Co (0001) on HfO2 (001) (tetragonal zirconia type) was studied in r2SCAN+rVV10, where its spacing equals 1.60 Å.

Within r2SCAN+rVV10, Ir (001) on HfO2 (111) (baddeleyite type) is found to have a spacing of 1.77 Å.

Pt (111) on TaN (001) (rock salt type) was studied in r2SCAN+rVV10, where its spacing equals 2.16 Å.

Be (0001) on Al2O3 (0001) (corundum type) was studied in r2SCAN+rVV10, where its spacing equals 2.05 Å.

Within r2SCAN+rVV10, Pb (111) on ilmenite-type MgTiO3 (10−14) is found to have a spacing of 2.45 Å.

Within r2SCAN+rVV10, NiAl (110) on Ga2O3 (11−20) (corundum type) is found to have a spacing of 1.17 Å.

Within r2SCAN+rVV10, W (110) on CoO-terminated delafossite-type PtCoO2 (01−11) is found to have a spacing of 1.37 Å.

Within r2SCAN+rVV10, Au(111) on TiSi-ended Ti5Si3(10−11) (Mn5Si3 structure) is found to have a spacing of 1.26 Å.

Within r2SCAN+rVV10, Rh(001) on Ga2O3(010) (β-gallia structure) is found to have a spacing of 1.52 Å.

Within r2SCAN+rVV10, Ir(111) on ZnTiO3(0001) (ilmenite structure) is found to have a spacing of 2.07 Å.

Within r2SCAN+rVV10, V(110) on ZrO2(111) (baddeleyite structure) is found to have a spacing of 1.33 Å.

Pt3Sn (111) on SiO2 (001) (α-cristobalite type) was studied in r2SCAN+rVV10, where its spacing equals 1.22 Å.

Ta (110) on HfO2 (210) (polar orthorhombic hafnia type) was studied in r2SCAN+rVV10, where its spacing equals 1.38 Å.

CoAl (110) on TiO2 (001) (anatase type) was studied in r2SCAN+rVV10, where its spacing equals 1.35 Å.

Within r2SCAN+rVV10, Pb (111) on orthorhombic perovskite-type NaTaO3 (001) is found to have a spacing of 2.61 Å.

Au (111) on X1 oxyorthosilicate-type La2SiO5 (−101) was studied in r2SCAN+rVV10, where its spacing equals 2.17 Å.

Ga (010) on wurtzite-type AlN (11−20) was studied in r2SCAN+rVV10, where its spacing equals 1.72 Å.

Within r2SCAN+rVV10, Bi (0001) on wolframite-type MgWO4 (−111) is found to have a spacing of 2.25 Å.

Within r2SCAN+rVV10, Al3Sc (111) on rock salt-type KCl (001) is found to have a spacing of 2.75 Å.

Cu3Au(111) on ZrO2(110) (polar orthorhombic hafnia structure) was studied in r2SCAN+rVV10, where its spacing equals 2.24 Å.

Ta (110) on SiC (110) (zinc blende type) was studied in r2SCAN+rVV10, where its spacing equals 1.89 Å.

Within r2SCAN+rVV10, Ni (001) on orthorhombic perovskite-type LaInO3 (100) is found to have a spacing of 1.50 Å.

Ni(111) on Li2CO3(001) (zabuyelite structure) was studied in r2SCAN+rVV10, where its spacing equals 2.48 Å.

Within r2SCAN+rVV10, Ag (111) on rutile-type SnO2 (100) is found to have a spacing of 1.98 Å.